Calculated properties

crystal  case  theory  remark  calculated band gap (counting any defect levels) [eV]
polar orthorhombic (Pca21) Hf0.5Zr0.5O2 with Te on 12.5% of the cation sites  stress-free, one quasi-random Hf14Zr14Te4O64 cell  DFT-HSE06  not checked against measurements  4.3
tetragonal Hf₀.₅Zr₀.₅O₂:Ce (P42/nmc, Ce at 9.38% of cations)  stress-free, one quasi-random Zr15Hf14Ce3O64 cell  HSE06 on r2SCAN+rVV10 geometries  not checked against measurements  4.1